First-principles data

| Crystal | Space group | Case | Theory | Formation enthalpy [eV] |
|---|---|---|---|---|
| Zr₂PdAu₃ | P4mm | neutral antisite Pd on the Au sublattice (Pd_{Au}) (next to 5 Au and 5 Zr), 24-atom supercell, elemental reference states | r2SCAN+SOC | -0.43 |